Computed values

With PBEsol, we obtain for beta-cristobalite-type GeO2 in I-42d, #122 a bulk elastic modulus of 27 GPa. Experiment gives GeO2 (tetragonal, P42/mnm) a bulk modulus of 259 GPa.
With PET-MAD-S 1.6 (machine-learned potential), we obtain for tetragonal Mg1 Pd2 Zr1 in P4/mmm, #123 a bulk elastic modulus of 85 GPa.
With PET-MAD-S 1.6 (machine-learned potential), we obtain for trigonal C4 Mo1 Si1 W2 in P3m1, #156 (ordered, space group P3m1, 30% unlike pairs) a bulk elastic modulus of 239 GPa.
With EAM (force field), we obtain for orthorhombic Fe2 Ni5 Pd5 in Pmm2, #25 (ordered, space group Pmm2, 67% unlike pairs) a bulk elastic modulus of 157 GPa.
With HSE06, we obtain for B2 TiRu in Pm-3m a bulk elastic modulus of 242 GPa.
With PET-OMat-S (machine-learned potential), we obtain for orthorhombic Cu1 Mn3 Ni7 Pt1 in Pmmm, #47 a bulk elastic modulus of 167 GPa.
Calculations on tetragonal Mo1 Si2 V2 in P4/mbm, #127 (in the unit cell of Ta2MoSi2) with PBEsol yield a bulk elastic modulus of 120 GPa.
With SevenNet-l3i5 (machine-learned potential), we obtain for Zr6RuCd2 in P-62m a bulk elastic modulus of 78 GPa.
Calculations on tetragonal Cu2 Eu1 Ga2 in P4/nmm, #129 with MACE-MPA-0 (machine-learned potential) yield a bulk elastic modulus of 65 GPa.
With r2SCAN+D3(BJ), we obtain for triclinic C23H11F5Te2S2 in P-1, #2 a bulk elastic modulus of 10 GPa.
With MACE-MPA-0 (machine-learned potential), we obtain for tetragonal N2 Nb1 O4 Sr2 Ta1 in P4bm, #100 a bulk elastic modulus of 140 GPa.
Calculations on trigonal Ba2 Pb1 Te3 in P-3m1, #164 with LDA yield a bulk elastic modulus of 43 GPa.
With PET-OMat-S (machine-learned potential), we obtain for rhombohedral Ge7 Si4 Sn3 in R3m, #160 (ordered, space group R3m, 29% unlike pairs) a bulk elastic modulus of 56 GPa.
With PBEsol, we obtain for tetragonal ordered Nb0.75Ta0.25Ti in P4/mmm, #123 a bulk elastic modulus of 149 GPa.
With MACE-MPA-0 (machine-learned potential), we obtain for Fe3Cu2 in P-3m1 a bulk elastic modulus of 128 GPa.
With SevenNet-l3i5 (machine-learned potential), we obtain for rhombohedral C5 Mo1 Nb1 Si3 in R3m, #160 a bulk elastic modulus of 200 GPa.
Calculations on Mg2AgAuS4 in Cmmm with MACE-MPA-0 (machine-learned potential) yield a bulk elastic modulus of 59 GPa.
Calculations on Nb6Pt7 in R-3m with r2SCAN yield a bulk elastic modulus of 246 GPa.
With SevenNet-0 (machine-learned potential), we obtain for Ta2VFe3 in R-3m a bulk elastic modulus of 171 GPa.
With PBEsol, we obtain for trigonal Al3 Lu9 O2 S1 in P-3m1, #164 a bulk elastic modulus of 90 GPa.
With PET-OMat-S (machine-learned potential), we obtain for tetragonal Ru4 Ti1 W3 in I4/mmm, #139 (in the unit cell of Nb3Ru4Ti) a bulk elastic modulus of 212 GPa.
With vdW-DF-cx, we obtain for fcc Ir in Fm-3m a bulk elastic modulus of 382 GPa. When it is measured, the bulk modulus is 373 GPa (fcc, 298 K, from elastic constants).
With PBEsol, we obtain for orthorhombic Cd1 Pb1 Rb2 in Cmcm, #63 (in the unit cell of Cs2CdPb) a bulk elastic modulus of 8 GPa.
With r2SCAN, we obtain for rhombohedral As1 B2 Sb1 in R3m, #160 (in the unit cell of B2PSb) a bulk elastic modulus of 156 GPa.